DFT results

BaPtGa [No. 187] by DFT (LDA) → energy of formation -0.75 eV per atom
AlBP<sub>2</sub> [No. 26] by DFT-r2SCAN → energy of formation -0.39 eV per atom
MoZr2Se3Te3 [Cm] by PET-OMat-S (machine-learned potential) (remark: not the ground state; doubtful: it includes the strain energy of another functional's geometry) → energy of formation -0.77 eV per atom
TaW<sub>5</sub>Rh<sub>2</sub> [No. 115] by OFR2 (remark: doubtful: it includes the strain energy of another functional's geometry) → energy of formation 0.02 eV per atom
BaLaAuS<sub>3</sub> [No. 63] by DFT-r2SCAN → energy of formation -1.90 eV per atom
BaInGeH [No. 156] by DFT-PBEsol → energy of formation -0.50 eV per atom
CsCuSe [Cmcm] by MACE-MPA-0 (machine-learned potential) → energy of formation -0.70 eV per atom
NbNiGe [No. 129] by PET-OMat-S (machine-learned potential) → energy of formation -0.46 eV per atom
Zr<sub>3</sub>WN<sub>4</sub> [No. 25] by vdW-DF-C09 → energy of formation -1.79 eV per atom
BeZnSi<sub>2</sub>As<sub>4</sub> [No. 121] by DFT-HSE06 (remark: doubtful: it includes the strain energy of another functional's geometry) → energy of formation -0.27 eV per atom
YTiNO<sub>2</sub> [No. 24] by DFT-PBEsol → energy of formation -2.79 eV per atom
ScAuAg2 [I4/mmm] by optB88-vdW → energy of formation -0.40 eV per atom
CuAgSO4 [I-4] by DFT-r2SCAN → energy of formation -0.98 eV per atom
CdZnS2 [P-4m2] by DFT-PBEsol → energy of formation -0.70 eV per atom
Li<sub>2</sub>GeSe<sub>3</sub> [No. 44] by SevenNet-0 (machine-learned potential) → energy of formation -0.79 eV per atom
Ti<sub>2</sub>Si [No. 140] by vdW-DF3-opt1 → energy of formation -0.68 eV per atom
Ti<sub>3</sub>P<sub>4</sub> [No. 62] by DFT-HSE06 → energy of formation -0.95 eV per atom
Hf<sub>2</sub>WAu [No. 123] by DFT (LDA) → energy of formation -0.32 eV per atom
Cs<sub>2</sub>PbZn<sub>2</sub>Te<sub>4</sub> [No. 12] by DFT-PBEsol → energy of formation -0.66 eV per atom
CaYAgGa [No. 216] by DFT-PBEsol → energy of formation -0.44 eV per atom
ordered Ti<sub>0.5</sub>Hf<sub>0.5</sub> [No. 123] by DFT-r2SCAN → energy of formation 0.15 eV per atom
Ti<sub>5</sub>Pt [No. 65] by DFT-PBEsol → energy of formation -0.36 eV per atom
BaSr<sub>2</sub>Ca<sub>3</sub> [No. 123] by DFT-PBEsol → energy of formation 0.03 eV per atom
Cu<sub>2</sub>GeO<sub>2</sub> [No. 15] by DFT-HSE06 (remark: doubtful: it includes the strain energy of another functional's geometry) → energy of formation -0.74 eV per atom